1. Cs4I3Br in Im-3m, under 6 GPa pressure: PET-OMat-S+D3(BJ) (machine-learned potential) volume 35.7 Å³/atom
2. TiSSe, 2D sheet, uniaxial strain of +2.4% in the sheet plane, transverse to the shortest primitive vector, no Poisson relaxation: DFT (PBEsol) work function 5.51 eV
3. GaInYN3 in C2/m: DFT (PBEsol) mean electron effective mass 0.11 m_e
4. Sn2CuAg5 in Pmm2, -4.5% uniaxial strain parallel to [100]: DFT (PBEsol) lattice constant a 4.500 Å, lattice constant b 5.853 Å, lattice constant c 5.289 Å, density 10.02 g/cm³, mean distance to the nearest neighbour 2.814 Å, shortest distance from Cu to its first shell of neighbours 2.790 Å
5. MoWSTe3 in P3m1: rVV10 lattice constant a 3.492 Å, lattice constant c 13.81 Å, density 7.905 g/cm³, mean distance to the nearest neighbour 2.664 Å, shortest distance from Mo to its first shell of neighbours 2.744 Å, longest distance from Mo to its first shell of neighbours 2.749 Å
6. GaB3P4 in P-43m: HSE06@PBE calculated band gap 1.15 eV
7. anatase hafnium oxide: revPBE (remark: doubtful: it includes the strain energy of another functional's geometry) formation energy -3.31 eV/atom; vs lab value: HfO2 (phase not stated): formation enthalpy = -1136 kJ/mol, or -3.925 eV/atom
8. OsMnSr2O6 in I4/m: PBE+U lattice constant a 5.652 Å, lattice constant c 8.201 Å
9. L10 FePd, spin-paired calculation: revPBE calculated band gap 0.00 eV
10. Pd7Co2Fe3 in P-4m2: MACE-MPA-0 (machine-learned potential) shear modulus (Hill average) 79.44 GPa, Young's modulus (Hill average) 207.1 GPa, elastic constant C11 239.9 GPa, elastic constant C12 146.0 GPa, elastic constant C13 141.4 GPa, elastic constant C33 243.8 GPa
11. GaHg in Aem2: DFT (PBEsol) (remark: doubtful) density of states within about 0.2 eV of the Fermi level 0.334 states/eV per atom
12. Bi4HgSnTe8, 2D sheet: PBEsol+D3(BJ) calculated smallest direct gap 0.239 eV
13. EuAgBi in P63/mmc: DFT (PBE) largest spin moment on one atom 7.037 μB
14. NiRh4Fe5 in P4/m: DFT (PBE) formation energy -0.03 eV/atom
15. HfZrPb2O6 in Pmm2, (001) plane strained biaxially by -1%: r2SCAN meta-GGA energy relative to the unstrained cell 2.318 meV/atom, mean in-plane stress, positive in tension -2.411 GPa
16. CrCoGe2 in P2_1, -3% uniaxial strain parallel to [001]: PW91 net magnetic moment 0.23 μB/atom
17. SiMoN2H4 in Amm2: rev-vdW-DF2 hole mass (harmonic mean over directions) 0.995 m_e
18. NbScSi2 in Pmc2_1, (001) plane strained biaxially by -1%: DFT (PBE) longest distance from Si to its first shell of neighbours 2.851 Å, strain normal to the (001) plane 0.899 %
19. Mo7WN8 in P2/m, +3% uniaxial strain parallel to [100]: DFT (PBE) volume 10.3 Å³/atom
20. PbBaCs2Cl6 in P4/mmm, under 6 GPa pressure: MACE-MPA-0 (machine-learned potential) volume 33.9 Å³/atom
21. Zn4CdS3Se2 in R3m: PET-MAD-S 1.6 (machine-learned potential) bulk modulus 65 GPa
22. AlTi4Si3 in Pm: DFT-LDA calculated band gap 0.00 eV
23. Nb2CN in C2/m, -4.5% biaxial (001) strain at constant perpendicular cell length: DFT (PBE) density of states within about 0.4 eV of the Fermi level 0.388 states/eV per atom, energy relative to the unstrained cell 117.2 meV/atom, mean in-plane stress, positive in tension -42.34 GPa
24. InAgAu3 in P3m1, (0001) plane strained biaxially by -1%: DFT (PBE) density of states within about 0.2 eV of the Fermi level 0.325 states/eV per atom